First-principles data

Within LDA, ordered InAs0.25Sb0.75 (space group No. 25) (+2% isotropic strain within the (001) plane) (remark: doubtful: differences from other cells or methods may come from unequal k-meshes, smearings or other settings) is found to have a min. optical phonon freq. at Γ (imag. as negative) of 38.68 cm⁻¹.
Within PET-OMat-S+D3(BJ) (machine-learned potential), ordered GaTe0.5S0.5 (space group No. 186) (under 4 GPa) is found to have a min. optical phonon freq. at Γ (imag. as negative) of 28.14 cm⁻¹.
SrAl2Y (space group No. 225) was studied in HSE06, where its min. optical phonon freq. at Γ (imag. as negative) equals 139.1 cm⁻¹.
Within r²SCAN, Co7Al (space group No. 225) (+1.5% strain along [001], no Poisson relaxation) is found to have a min. optical phonon freq. at Γ (imag. as negative) of 129.2 cm⁻¹.
Within PBEsol, ZrNbSb (space group No. 139) (+2% biaxial (100) strain at constant perpendicular cell length) is found to have a min. optical phonon freq. at Γ (imag. as negative) of 83.20 cm⁻¹.
Ca2CdO3 (space group Immm) was studied in r²SCAN, where its min. optical phonon freq. at Γ (imag. as negative) equals -192.7 cm⁻¹, its one-third of the trace of the high-frequency dielectric tensor equals 4.353 and its static refractive index n(0) averaged over directions equals 2.086.
Cs2CaMgAs2 (space group P-4m2) was studied in r²SCAN, where its min. optical phonon freq. at Γ (imag. as negative) equals 51.88 cm⁻¹, its one-third of the trace of the high-frequency dielectric tensor equals 5.910 and its static refractive index n(0) averaged over directions equals 2.431.
Within PBEsol, MoSiC2 (space group R3m) is found to have a min. optical phonon freq. at Γ (imag. as negative) of 134.9 cm⁻¹.
Hg3S2Se (space group C2/c) (on the lattice of Pb3S2Se) was studied in PET-OMat-S (machine-learned potential), where its min. optical phonon freq. at Γ (imag. as negative) equals -32.61 cm⁻¹.
MgTiF6 (space group Fm-3m) was studied in PBEsol, where its min. optical phonon freq. at Γ (imag. as negative) equals 11.27 cm⁻¹, its one-third of the trace of the high-frequency dielectric tensor equals 2.235, its static refractive index n(0) averaged over directions equals 1.495 and its optical anisotropy Δn (ne − no) equals 0.000.
TaVSn2 (space group No. 107) (under 3 GPa) was studied in r²SCAN, where its min. optical phonon freq. at Γ (imag. as negative) equals 69.24 cm⁻¹.
MnCo2Sn3 (space group No. 65) was studied in PET-OMat-S (machine-learned potential), where its min. optical phonon freq. at Γ (imag. as negative) equals 73.60 cm⁻¹.
Al5PBi2Sb2 (space group R3m) was studied in GAM, where its min. optical phonon freq. at Γ (imag. as negative) equals 30.88 cm⁻¹.
Ti2VB6 (space group No. 191) was studied in MACE-MPA-0 (machine-learned potential), where its min. optical phonon freq. at Γ (imag. as negative) equals 249.3 cm⁻¹.
SrBe2P2 (space group No. 164) was studied in PET-OMat-S (machine-learned potential), where its min. optical phonon freq. at Γ (imag. as negative) equals 134.9 cm⁻¹.
Fe3Pb (space group No. 194) was studied in MACE-MPA-0 (machine-learned potential), where its min. optical phonon freq. at Γ (imag. as negative) equals 62.98 cm⁻¹.